First-principles data

formula & system & theory & remark & result \\
\hline
V_O–H pair near the Al$_{2}$O$_{3}$/GaN(0001) heterointerface & Ga-face (0001) GaN/a-Al$_{2}$O$_{3}$ interface 1, 4.8 Å into the Al$_{2}$O$_{3}$ & HSE06 & one site in one model; includes a wider rearrangement of the stack; the defect moves or rebonds away from this site; a lower structure may be missing; the passivant doesn't stay bonded at the defect; not checked against measurements & H dissociation energy to an interstitial site 5.1 Å into a-Al$_{2}$O$_{3}$, E$_{F}$ at the GaN VBM (positive if bound) -1.38 eV; hydrogen binding energy relative to the interstitial 5.1 Å inside amorphous Al$_{2}$O$_{3}$, with the Fermi level at the middle of the GaN band gap (positive if bound) -1.38 eV \\
amorphous GaZnO_x (Ga/Zn = 2/1) & O atom (bonded to 2 Ga and 1 Zn; 2.94 Å from the defect) at an O vacancy (charge 0; the missing O was bonded to 2 Ga and 1 Zn; nearest metals Ga at 1.5 Å, Ga at 1.6 Å, Zn at 2.4 Å, Zn at 3.1 Å and Ga at 3.2 Å) & HSE06 on r2SCAN geometries & such values missed their lab check; a learned potential made the glass & electric quadrupole coupling constant C_Q of the O-17 nucleus 4.71 MHz \\
amorphous In-Zn oxide (In:Zn = 1:5) & defect-free, quenched sample 6 & r2SCAN ΔSCF & such values missed their lab check; a learned potential made the glass & change in the site-averaged binding-energy spacing ΔE$_{B}$(O 1s − In 3d) on going from crystalline In$_{2}$O$_{3}$ to the sample 0.07 eV; change in the site-averaged binding-energy spacing ΔE$_{B}$(O 1s − Zn 2p) on going from crystalline ZnO to the sample -0.57 eV \\
uncoated MgO(100) substrate & ordered monolayer of the carboxylic acid C9H18O2 (R-COOH → RCOO* + H*, R = octyl, H* on a surface anion), molecules packed at 3.79 per nm², 1 to a cell & optB88-vdW on rev-vdW-DF2 geometries & this kind of calculation missed its lab check; such changes were mostly too negative & surface-dipole contribution to the work function change on coating (vacuum-level step, no band bending) 0.89 eV \\
silicon-rich hydrogenated amorphous silicon nitride (SiN:H) with 13% H (modelled as Si52N56H16) & reaction Si-H + H2 → Si-H + H2 of one molecule with one Si-H bond, lowest found in a search over such bonds & rev-vdW-DF2 on r2SCAN+rVV10 geometries & barely checked against measurements; the glass is a bond-switching model; probably about 0.2 eV too low, to judge by coupled cluster on molecules & transition state energy E$_{TS}$ (referenced to the free gas and pristine glass) 1.83 eV \\
reaction 5 MoO2Cl2(g) + 31/2 SiH3N(CH3)2(g) → Mo5Si3(s) + 5/2 SiCl4(g) + 31/2 CH3NCH2(g) + 10 SiO(g) + 31 H2(g) & - & ωB97M(2) with measured sublimation enthalpies and rev-vdW-DF2's formation energy of the solid & the same calculation in ωB97M-V missed its lab check & Δ$_{r}$H(298 K) 21.75 eV \\
SiI$_{2}$OCH$_{3}$* dissociation to SiIOCH$_{3}$* + I* over Si-terminated HfSi(210) (lattice constants b < c < a) & - & harmonic transition-state theory on optB88-vdW//rev-vdW-DF2 & the same calculation in rev-vdW-DF2 missed its lab check on barriers & decadic logarithm of the forward rate coefficient in s⁻¹ at 200 °C 12.5; decadic logarithm of the forward rate coefficient in s⁻¹ at 300 °C 12.7; decadic logarithm of the forward rate coefficient in s⁻¹ at 400 °C 12.8; common logarithm of the rate constant of the back reaction in s⁻¹ per site, at 300 °C and unit coverages 10.1 \\
m-ZrO$_{2}$ (space group P21/c) with substitutional Sc at 6.25% of cation sites and H at 3.12% of anion sites & zero external stress, random alloy modelled by one Zr$_{30}$Sc$_{2}$O$_{62}$H$_{2}$ SQS & r2SCAN+rVV10 & - & mean Born charge of scandium 3.92 e; mean Born charge of zirconium 5.26 e; mean Born charge of oxygen -2.64 e; mean Born charge of hydrogen -0.92 e \\
gaseous AlOCl & name: chlorooxoaluminium & binary-encounter-Bethe (BEB) theory on G0W0 levels//ωB97X-D3(BJ) & not checked against measurements & total electron-impact ionization cross section Q$_{ion}$(12 eV) 0.334 Å²; total electron-impact ionization cross section Q$_{ion}$(15 eV) 1.25 Å²; total electron-impact ionization cross section Q$_{ion}$(20 eV) 3.14 Å²; total electron-impact ionization cross section Q$_{ion}$(30 eV) 5.60 Å²; total electron-impact ionization cross section Q$_{ion}$(50 eV) 7.58 Å²; total electron-impact ionization cross section Q$_{ion}$(70 eV) 7.96 Å² \\
α-AlF3(01-12) with one added AlF3 unit & ligand transfer F* + Zn(acac)2 → acac* + ZnF(acac), which hands acac to the added Al atom (originally bonded to 5 F), 1.92 nm² cell & RPBE//r2SCAN+rVV10 & not checked against measurements & E$_{ads}$ of the reactant prior to reaction (more negative = stronger binding) -0.23 eV; reaction energy ΔE = E(separated products) − E(separated reactants), lowest-energy surface structure found 0.78 eV \\
gas-phase ligand exchange Ti(N(CH3)2)3Cp + AlH3 → TiH(N(CH3)2)3 + AlH2Cp & - & PW6B95-D3(BJ)//ωB97X-D3(BJ) & not checked against measurements & enthalpy of reaction at 298 K 60.0 kJ/mol \\
N vacancy near the interface of a SiO$_{2}$ layer on top of Si$_{3}$N$_{4}$ & 1.8 Å into the a-Si$_{3}$N$_{4}$ from interface 1 & HISS & one site in one model; shallow levels aren't counted; the defect moves or rebonds away from this site & stable charge state q at E$_{F}$ = E$_{V}$ (amorphous Si$_{3}$N$_{4}$) 1 e; charge state of lowest formation energy at the conduction band minimum of amorphous Si$_{3}$N$_{4}$ -1 e \\